H-passivated Si(001)-2×1, reaction Ga(CH3)3(g) + H* → Ga(CH3)2* + CH4(g) (exchange with a surface group; the two bonds swap partners) at a surface Ge atom next to Si, periodic cell with a 2.36 nm² cross section | RPBE//r2SCAN+rVV10 (remark: not checked against measurements) | reactant Ead (negative for exothermic adsorption): 0.27 eV | overall reaction energy ΔE (isolated reactants → isolated products): -0.81 eV | energy change on going from infinitely separated reactants to surface-bound products, before any desorb: -0.60 eV | desorption energy of the gas-phase product: -0.21 eV
α-Al2O3 with a hydroxylated (1-102) facet carrying terminal OH at 4.1 nm⁻² and bridged OH at 4.1 nm⁻², surface O atom (bonded to H and Al, and to Si of the adsorbate; accepting an H bond from O, donating an H bond to Cl; 0.2 Å above the adsorbate-free surface's top heavy atom) beside reacted SiMe3Cl (split into C3H9Si (on O) and Cl (on Al)), adsorbed at an areal density of 0.82/nm² | r2SCAN+rVV10 (remark: other products may be lower) | interatomic distance between bonded O and H atoms: 1.01 Å | interatomic distance between bonded O and Al atoms: 1.90 Å | O–Si(ads) bond length: 1.71 Å | H···A hydrogen-bond length (accepted from O): 2.25 Å | H···acceptor distance of the hydrogen bond donated to Cl: 1.86 Å
gallium phosphide (GaP), N-vacancy pair (N(P)–V(Ga)), C3v-symmetric defect, net charge -3 | r2SCAN | average distance between the defect N and its 3 neighbouring Ga atoms in a supercell of 64 lattice sites sampled at a single k-point: 1.919 Å | total spin moment m_spin: 0 μB
α-cristobalite SiO2(101) with a single-silanol density of 4.9 nm⁻², band of the symmetric Hf-C stretch of CH bonded to two C and Hf (mixed with the skeletal bend at Hf bonded to five C and three O; one mode per cell) at the reacting site before the step O-Hf(C5H5)(OH)2* + H2O → O-Hf(OH)3* + CpH (earlier: HfCp(NMe2)3 binds at O-H and loses NMe2 as HNMe2, then H2O replaces the grafted group's NMe2 with OH, releasing HNMe2 (twice)), lateral cell size 1.6 nm² | rev-vdW-DF2 | mean bond distance of the stretching bonds: 2.512 Å
surface reaction Si3H8(ads) + Cl(ads) → SiH3SiH2SiH2(ads) + HCl(ads) on Si-terminated HfSi(210) (lattice parameters b < c < a) | harmonic transition-state theory on rev-vdW-DF2 (remark: this method missed its lab check on barriers; an adsorbate has partly split; a reactant or product has no intact minimum) | log10(kf/s⁻¹) at 200 °C, per site at unit coverages: -7.5 | log10(kf/s⁻¹) at 300 °C, per site at unit coverages: -3.8 | log10(kf/s⁻¹) at 400 °C, per site at unit coverages: -1.1
low-density a-InGaZnO4 (ρ = 4.75 g/cm³), O atom (of a hydroxyl; neighbours Ga at 1.97 Å (which has 4 O), In at 2.14 Å (5 O), Zn at 2.47 Å (4 O); H at 0.981 Å; 0.98 Å from the defect) at interstitial H (charge +1; as a hydroxyl; nearest metals Ga at 2.4 Å, In at 2.7 Å, Zn at 2.9 Å, In at 2.9 Å and Zn at 3.2 Å) | r2SCAN with a full core hole (remark: such values missed their lab check; a learned potential made the glass) | defect-induced shift of the same atom's O K-edge onset: 2.58 eV | O K-edge absorption centroid shift relative to the same atom without the defect: 0.89 eV
a shorted capacitor of tetragonal (P4mm) PbZr0.5Ti0.5O3 (001) between LaO-ended LaNiO3(001) electrodes, 17 cation planes thick, ending in (Zr,Ti)O2, ordered alloy, cubic perovskite LaNiO3 strained to fit the film, abrupt single-domain model | spin-polarized r2SCAN+rVV10 on geometries relaxed without spin (remark: the same calculation in r2SCAN+rVV10 missed its lab check; the electrode is strained by up to 5.1%; sensitive to spin; carriers spilled into the film in r2SCAN+rVV10, so barriers and fields reflect a pinned band edge, not the interface; includes any change in the interface's bonding) | n-type Schottky barrier for P away from the electrode relative to P toward it: 1.96 eV
amorphous GaZnO_x (Ga/Zn = 1/5), O atom (neighbours Ga at 1.89 Å (which has 4 O), Zn at 1.92 Å (3 O), Zn at 2.06 Å (4 O), Zn at 2.29 Å (4 O); 2.72 Å from the defect) at an O vacancy (charge +2; the missing O was bonded to 1 Ga and 3 Zn; nearest metals Zn at 2.0 Å, Zn at 2.4 Å, Zn at 2.6 Å, Ga at 2.6 Å and Zn at 3.0 Å) | LAK with a full core hole on r2SCAN geometries (remark: such values missed their lab check; a learned potential made the glass) | defect-induced shift of the same atom's O K-edge onset: -0.40 eV | O K-edge absorption centroid shift relative to the same atom without the defect: -0.17 eV
amorphous indium gallium zinc oxide with an atomic ratio of In:Ga:Zn = 1:3:6, O atom (bonded to 1 In, 1 Ga and 2 Zn; 3.52 Å from the defect) (the higher in coupling of 2 such) at interstitial H (charge +1; as a hydroxyl; nearest metals Ga at 2.4 Å, Ga at 2.5 Å, Zn at 2.8 Å, In at 3.4 Å and Zn at 3.5 Å) | LAK on r2SCAN geometries (remark: such values missed their lab check; a learned potential made the glass) | ¹⁷O quadrupolar coupling constant C_Q: -1.91 MHz
amorphous InZnO_x (In/Zn = 5/1), In atom (neighbours O at 2.09, 2.10, 2.14, 2.18 and 2.24 Å; nearest metal In at 3.17 Å; 2.1 Å from the defect) at an O vacancy (charge +2; the missing O was bonded to 4 In; nearest metals In at 2.1 Å, In at 2.4 Å, In at 2.6 Å, In at 3.1 Å and In at 3.1 Å) | LAK ΔSCF on r2SCAN geometries (remark: not checked against measurements; a learned potential made the glass; without the cell's charged background, about 0.2 eV higher per unit of positive charge) | In 3d core-level shift (CLS) from the mean In binding energy in the pristine film: 0.50 eV
aqueous-phase Si–H scission by OH⁻ in the SiH(SiH3)F-H cluster model of Si, 3 extra explicit H2O, [etchant] = 1 M, associative pathway | PBE0-D3(BJ)/SMD//B3LYP-D4 (remark: this method missed its lab check; no saddle was found, so a constrained structure stands in for it) | G(TS1) − G(separated reactants) for Si–O bond formation with H transfer at 25 °C: 30.0 kJ/mol | G(TS2) − G(separated reactants) for the Si–H bond-breaking step at 25 °C: 18.2 kJ/mol
BN (F-43m), interstitial W, neutral, 1e20 defects/cm³ | r2SCAN + T-matrix and Boltzmann transport (remark: this method missed its lab check) | average phonon-defect scattering rate at 3 THz: 14 ns⁻¹ | average phonon-defect scattering rate at 4 THz: 110 ns⁻¹ | average phonon-defect scattering rate at 6 THz: 810 ns⁻¹ | average phonon-defect scattering rate at 8 THz: 440 ns⁻¹ | average phonon-defect scattering rate at 12 THz: 330 ns⁻¹ | average phonon-defect scattering rate at 16 THz: 280 ns⁻¹
an O vacancy near the interface of amorphous Al2O3 on monolayer WSe2, 1.7 Å into the amorphous Al2O3 from interface 1, total charge +2, reaction: H in the O vacancy + H on a nearby anion → the vacancy + H2 | HISS + transition-state theory with a kT/h prefactor (remark: one path at one site in one model; may include a change elsewhere in the stack; a higher saddle may be missing; more than one step, with one saddle converged; the reactants have a lower arrangement; not checked against measurements) | lg(kf/s⁻¹), ZPE-corrected, at 125 °C: -1.5 | lg(kf/s⁻¹), ZPE-corrected, at 400 °C: 4.6
uncovered (110) surface of GeO2 with the rutile structure, ordered monolayer of the sulfonic acid C12H26O3S (R-SO3H → RSO3* + H*, R = dodecyl, H* on a surface anion), 4.2 molecules/nm², 3 per cell | rev-vdW-DF2 (remark: sensitive to the slab's thickness; not every molecule is bonded to the surface) | tail gauche bond count: 0 per cell | average number of bonds anchoring the adsorbate to the surface: 1.33 per molecule | mean bonding distance between oxygen in the molecule and germanium in the surface: 2.00 Å
amorphous indium gallium zinc oxide with an atomic ratio of In:Ga:Zn = 1:4:1, O atom (bonded to 1 In, 1 Ga and 1 Zn; 3.29 Å from the defect) at an O vacancy holding one H (charge -1; as H on metal; the missing O was bonded to 1 In and 2 Ga; nearest metals Ga at 1.8 Å, Ga at 2.0 Å, In at 2.5 Å, Zn at 3.3 Å and Ga at 3.4 Å) | HSE06 on r2SCAN geometries (remark: such values missed their lab check; a learned potential made the glass; it may ionize in a larger cell; metals trap two of the electrons, and in HSE06 such forms are almost never as stable as charge +1; the sign means little, as η is near 1) | ¹⁷O quadrupolar coupling constant C_Q: -5.31 MHz
germanium (Ge), P-P pair (P(Ge)–P(Ge)), net spin moment: 0 μB for charge +2, 1 μB for charge +1 | HISS (remark: the pair isn't bound at some charges; this method missed its lab check) | (1+/2+) level relative to the valence band maximum: 0.34 eV | (1+/2+) level's depth below the conduction band minimum: 0.72 eV
gas-phase dissociation CoCp(CO)(NMe3)⁺ → Co(CO)(NMe3)⁺ + Cp | ωB97M-V//ωB97X-D3(BJ) (remark: not checked against measurements; the double hybrid and the other functionals disagree) | fragmentation energy at 0 K: 2.78 eV
amorphous GaZnO_x (Ga/Zn = 2/1), Zn atom (bonded to 4 O at 1.88 to 2.01 Å), quenched sample no. 7, free of defects | LAK on r2SCAN geometries (remark: such values missed their lab check; a learned potential made the glass) | ⁶⁷Zn quadrupolar coupling constant C_Q: -27.3 MHz
the gas-phase ligand exchange GeH2Cl2 + AlH3 → GeH3Cl + AlH2Cl | CCSD(T)//ωB97X-D3(BJ) (remark: not checked against measurements; its basis overbinds saddles with such heavy atoms, so the barrier is probably too low) | activation enthalpy at 298 K relative to the separated reactants on the singlet surface: -8.6 kJ/mol
amorphous indium gallium zinc oxide with an atomic ratio of In:Ga:Zn = 2:1:3, In atom (bonded to 5 O and 1 H; to 6 O without the defect; 2.06 Å from the defect) at an O vacancy holding two H (charge 0; as two H on metals; the missing O was bonded to 4 In; nearest metals In at 2.2 Å, In at 2.3 Å, In at 2.4 Å, In at 2.8 Å and Zn at 3.0 Å) | r2SCAN (remark: not checked against measurements; a learned potential made the glass; with the core hole its sign may differ) | In 1s BE shift (initial state only) vs. mean In BE of the defect-free film: 0.16 eV | initial-state In 1s core-level shift (CLS) from the same atom's binding energy in the pristine structure: 0.42 eV
bare AlN(10-10) surface, surface N atom (bonded to 3 Al, and to Si of the adsorbate; 0.2 Å above the adsorbate-free surface's top heavy atom) beside reacted SiMe3(NHSiMe3) (split into C5H16NSi2 (on Al and N) and CH3 (on Al)), adsorbed at an areal density of 0.59/nm² | r2SCAN+rVV10 (remark: other products may be lower) | shortest N-Al bond distance: 1.94 Å | maximum bond distance r_max(N–Al): 1.99 Å | N–Si(ads) bond length: 1.75 Å
formation of Al(CH3)2* and H* from AlH(CH3)2* on the Al/Sc-terminated Al3Sc(111) slab with Cl preadsorbed at an areal density of 8.6 nm⁻², simulation cell of 1.16 nm² in the surface plane | r2SCAN+rVV10//rev-vdW-DF2 (remark: this method puts whole depositions too far uphill; the layer rearranges into a higher form than its reference, and a lower one may exist) | energy of reaction with all species adsorbed separately: -0.32 eV
amorphous indium gallium zinc oxide with an atomic ratio of In:Ga:Zn = 5:1:3, O atom (bonded to 3 In and 1 Zn at 2.08 to 2.29 Å), quenched sample no. 5, free of defects | r2SCAN with semicore states (remark: such values missed their lab check; a learned potential made the glass) | ¹⁷O quadrupolar coupling constant C_Q: 3.35 MHz
RuSi (Pm-3m), Os migration by the vacancy mechanism, starting from Os on Si's site and a vacancy of Si, whose lowest pair has Os moved to Ru's site | optB86b-vdW on r2SCAN geometries (remark: not checked against measurements; activation energies built on it missed their lab check) | activation energy for migration in three dimensions: 1.78 eV | highest saddle-point energy for solute jumps, relative to the most stable solute–vacancy pair: 1.78 eV
cubic yttrium oxide, Ca-vacancy pair (Ca(Y)–V(O)), charge -1, on the Y site with 6 O at 2.28 Å, atom: Ca with 5 O at 2.33 to 2.37 Å, part of the defect | PBEsol ΔSCF on r2SCAN geometries (remark: such values missed their lab check, which had only other elements) | Ca 2p XPS chemical shift vs. Ca on the Y site (q = -1): -0.37 eV
dititanium nitride (Ti2N) (P42/mnm), (100) cleavage, anti-rutile-type structure, cut between atomic planes 0.46 Å apart, with Ti outermost on both sides | r2SCAN (remark: r2SCAN probably overstates the clean faces' magnetism) | rigid decohesion energy at an opening of 1.4 Å: 3.970 J/m2 | rigid decohesion energy at an opening of 1.9 Å: 4.703 J/m2 | rigid decohesion energy at an opening of 2.6 Å: 5.392 J/m2 | rigid decohesion energy at an opening of 3.6 Å: 6.031 J/m2 | unrelaxed cleavage energy at full separation: 6.475 J/m2
SiH2I2 + CH3CH2OH → SiH2IOCH2CH3 + HI (gas-phase protonolysis) | r2SCAN-D4//ωB97X-D3(BJ) | enthalpy of reaction at 298 K: -29.5 kJ/mol
4H-silicon carbide, Rh substituting for Si, 4H polytype, charge 0, spin 1/2, on the hexagonal site of Si, about Cs symmetry, nucleus: Rh with 4 C at 1.98 to 2.06 Å, part of the defect and with the most spin | r2SCAN on HSE06 geometries | Voronoi spin population of the atom: 0.396 electrons
InAl3P4 (P-43m), Cl at an interstitial site, alloy with ordered site occupancies | r2SCAN with HSE06 band edges (remark: a lower state may be missing; the host's gap may be too narrow) | (1-/1+) level relative to the valence band maximum: 1.41 eV | (1-/1+) level's depth below the conduction band minimum: 1.00 eV
clean tungsten (110) surface, ordered monolayer of the phosphonic acid C11H26NO3P (R-PO(OH)2 → RPO3H* + ½ H2, R = 11-aminoundecyl), 4.04 molecules/nm², 2 per cell | BEEF-vdW on rev-vdW-DF2 geometries (remark: this kind of calculation missed its lab check; such changes were mostly too negative; its size may be too small, as electrons can leak through the layer) | WF shift vs. uncoated substrate: -3.23 eV
gas-phase ligand exchange Ru(C2H5)Cp(CO)2 + SiH2I2 → RuCpI(CO)2 + SiH2ICH2CH3 | PBE0-D3(BJ)//ωB97X-D3(BJ) (remark: not checked against measurements; DFT didn't confirm the whole path; part of the path wasn't followed, so the barrier may be higher) | 298 K enthalpy of the transition structure on the singlet PES relative to infinitely separated reactants: 137.6 kJ/mol
slab model of the orthorhombic Pca21 HfO2 (111) surface (free-standing, 3 cation layers), P ∥ c, 4 × (O → 2 F) per face, 45 Å² cell | r2SCAN+rVV10 (remark: not checked against measurements; it may have no barrier to the lower form; only metastable) | vacuum-level shift on going from the negatively to the positively polarised face: -0.64 eV | ΔIP vs. bare film (bulk VBM reference, mean of both surfaces): 2.27 eV